Computed values

compound & space group & system & theory & remark & result \\
\hline
tetragonal Sc₂Sr₂BaO₆ & #139 & electrons & r2SCAN+SOC & - & Seebeck coefficient α for a doping density of 1e+18/cm³ at 600 K -603 uV/K; Seebeck coefficient α for a doping density of 1e+19/cm³ at 600 K -405 uV/K; Seebeck coefficient α for a doping density of 1e+20/cm³ at 600 K -207 uV/K; Seebeck coefficient α for a doping density of 1e+21/cm³ at 600 K -42 uV/K \\
cubic PtBaAs & - & electrons & r2SCAN+SOC & The undoped crystal's own electrons and holes change the coefficient by 10 μV/K or more up to 10²¹ per cm³ at 300 K, up to 10²¹ at 600 K and up to 10²¹ at 900 K, and the second set's often at heavier doping and lower temperature too. Those values, of which some even have their sign reversed, hang on the overlap, and on giving electrons and holes the same relaxation time. r2SCAN can close a real gap. HSE06 gives these bands no gap & Seebeck coefficient α for a doping density of 1e+18/cm³ at 600 K 9 uV/K; Seebeck coefficient α for a doping density of 1e+19/cm³ at 600 K 9 uV/K; Seebeck coefficient α for a doping density of 1e+20/cm³ at 600 K 5 uV/K; Seebeck coefficient α for a doping density of 1e+21/cm³ at 600 K -33 uV/K \\
antiperovskite AlHo₃C & - & holes & HSE & - & Seebeck coefficient α for a doping density of 1e+18/cm³ at 600 K -31 uV/K; Seebeck coefficient α for a doping density of 1e+19/cm³ at 600 K -30 uV/K; Seebeck coefficient α for a doping density of 1e+20/cm³ at 600 K -11 uV/K; Seebeck coefficient α for a doping density of 1e+21/cm³ at 600 K 72 uV/K \\
K2CuP & Cmcm & electrons & r2SCAN+SOC & - & Seebeck coefficient α for a doping density of 1e+18/cm³ at 600 K -499 uV/K; Seebeck coefficient α for a doping density of 1e+19/cm³ at 600 K -304 uV/K; Seebeck coefficient α for a doping density of 1e+20/cm³ at 600 K -133 uV/K; Seebeck coefficient α for a doping density of 1e+21/cm³ at 600 K -56 uV/K \\
rhombohedral SnSr₄O₆ & #167 & electrons & r2SCAN+SOC & - & Seebeck coefficient α for a doping density of 1e+18/cm³ at 600 K -455 uV/K; Seebeck coefficient α for a doping density of 1e+19/cm³ at 600 K -261 uV/K; Seebeck coefficient α for a doping density of 1e+20/cm³ at 600 K -98 uV/K \\
orthorhombic PdTiSi & #62 & holes & r2SCAN+SOC & The undoped crystal's own electrons and holes change the coefficient by 10 μV/K or more up to 10²¹ per cm³ at 300 K, up to 10²¹ at 600 K and up to 10²¹ at 900 K, and the second set's often at heavier doping and lower temperature too. Those values hang on the overlap, and on giving electrons and holes the same relaxation time. HSE06 gives these bands no gap & Seebeck coefficient α for a doping density of 1e+18/cm³ at 600 K 23 uV/K; Seebeck coefficient α for a doping density of 1e+19/cm³ at 600 K 24 uV/K; Seebeck coefficient α for a doping density of 1e+20/cm³ at 600 K 32 uV/K; Seebeck coefficient α for a doping density of 1e+21/cm³ at 600 K 65 uV/K \\
triclinic Bi₂Rh & - & holes & HSE06+SOC & - & Seebeck coefficient α for a doping density of 1e+18/cm³ at 600 K 8 uV/K; Seebeck coefficient α for a doping density of 1e+19/cm³ at 600 K 8 uV/K; Seebeck coefficient α for a doping density of 1e+20/cm³ at 600 K 13 uV/K; Seebeck coefficient α for a doping density of 1e+21/cm³ at 600 K 35 uV/K \\
ZnMo2O7 & P21 & holes & HSE06+SOC & The holes are so heavy that they may hop rather than move in bands, which the calculation assumes & Seebeck coefficient α for a doping density of 1e+18/cm³ at 600 K 774 uV/K; Seebeck coefficient α for a doping density of 1e+19/cm³ at 600 K 576 uV/K; Seebeck coefficient α for a doping density of 1e+20/cm³ at 600 K 377 uV/K; Seebeck coefficient α for a doping density of 1e+21/cm³ at 600 K 176 uV/K \\
triclinic W₂Ca₂SrBa₃O₁₂ & #1 & electrons & r2SCAN+SOC & - & Seebeck coefficient α for a doping density of 1e+18/cm³ at 600 K -696 uV/K; Seebeck coefficient α for a doping density of 1e+19/cm³ at 600 K -498 uV/K; Seebeck coefficient α for a doping density of 1e+20/cm³ at 600 K -302 uV/K; Seebeck coefficient α for a doping density of 1e+21/cm³ at 600 K -119 uV/K \\
monoclinic InBiSeS₂ & #11 & holes & r2SCAN+SOC & The undoped crystal's own electrons and holes change the coefficient by 10 μV/K or more up to 10¹⁸ per cm³ at 900 K, and the second set's often at heavier doping and lower temperature too. Those values hang on the gap, and on giving electrons and holes the same relaxation time. r2SCAN usually makes a gap too narrow. HSE06 gives these bands a gap of 1.35 eV & Seebeck coefficient α for a doping density of 1e+18/cm³ at 600 K 752 uV/K; Seebeck coefficient α for a doping density of 1e+19/cm³ at 600 K 554 uV/K; Seebeck coefficient α for a doping density of 1e+20/cm³ at 600 K 356 uV/K; Seebeck coefficient α for a doping density of 1e+21/cm³ at 600 K 161 uV/K \\
orthorhombic TaLu₃O₇ & #20 & holes & r2SCAN+SOC & - & Seebeck coefficient α for a doping density of 1e+18/cm³ at 600 K 738 uV/K; Seebeck coefficient α for a doping density of 1e+19/cm³ at 600 K 540 uV/K; Seebeck coefficient α for a doping density of 1e+20/cm³ at 600 K 345 uV/K; Seebeck coefficient α for a doping density of 1e+21/cm³ at 600 K 168 uV/K \\
orthorhombic Cu₂O₃ & #43 & holes & r2SCAN+SOC & The undoped crystal's own electrons and holes change the coefficient by 10 μV/K or more up to 10¹⁸ per cm³ at 300 K, up to 10²⁰ at 600 K and up to 10²¹ at 900 K, and the second set's often at heavier doping and lower temperature too. Those values, of which some even have their sign reversed, hang on the gap, and on giving electrons and holes the same relaxation time. r2SCAN usually makes a gap too narrow. HSE06 gives these bands a gap of 1.52 eV; The holes are so heavy that they may hop rather than move in bands, which the calculation assumes & Seebeck coefficient α for a doping density of 1e+18/cm³ at 600 K -314 uV/K; Seebeck coefficient α for a doping density of 1e+19/cm³ at 600 K -293 uV/K; Seebeck coefficient α for a doping density of 1e+20/cm³ at 600 K 101 uV/K; Seebeck coefficient α for a doping density of 1e+21/cm³ at 600 K 304 uV/K \\
tetragonal Zr₂La₂O₅Se₂ & #139 & electrons & r2SCAN+SOC & - & Seebeck coefficient α for a doping density of 1e+18/cm³ at 600 K -650 uV/K; Seebeck coefficient α for a doping density of 1e+19/cm³ at 600 K -451 uV/K; Seebeck coefficient α for a doping density of 1e+20/cm³ at 600 K -254 uV/K; Seebeck coefficient α for a doping density of 1e+21/cm³ at 600 K -72 uV/K \\
BiGeF5 & P1 & holes & HSE06+SOC & - & Seebeck coefficient α for a doping density of 1e+18/cm³ at 600 K 761 uV/K; Seebeck coefficient α for a doping density of 1e+19/cm³ at 600 K 563 uV/K; Seebeck coefficient α for a doping density of 1e+20/cm³ at 600 K 365 uV/K; Seebeck coefficient α for a doping density of 1e+21/cm³ at 600 K 173 uV/K \\
rhombohedral RbBe₂BO₃F₂ & #155 & electrons & HSE06+SOC & - & Seebeck coefficient α for a doping density of 1e+18/cm³ at 600 K -506 uV/K; Seebeck coefficient α for a doping density of 1e+19/cm³ at 600 K -310 uV/K; Seebeck coefficient α for a doping density of 1e+20/cm³ at 600 K -133 uV/K \\
orthorhombic CdYb₂Sb₂ & #36 & holes & r2SCAN+SOC & The undoped crystal's own electrons and holes change the coefficient by 10 μV/K or more up to 10²¹ per cm³ at 300 K, up to 10²¹ at 600 K and up to 10²¹ at 900 K, and the second set's often at heavier doping and lower temperature too. Those values, of which some even have their sign reversed, hang on the overlap, and on giving electrons and holes the same relaxation time. r2SCAN can close a real gap. HSE06 gives these bands no gap; The holes are so heavy that they may hop rather than move in bands, which the calculation assumes & Seebeck coefficient α for a doping density of 1e+18/cm³ at 600 K -74 uV/K; Seebeck coefficient α for a doping density of 1e+19/cm³ at 600 K -75 uV/K; Seebeck coefficient α for a doping density of 1e+20/cm³ at 600 K -76 uV/K; Seebeck coefficient α for a doping density of 1e+21/cm³ at 600 K -85 uV/K \\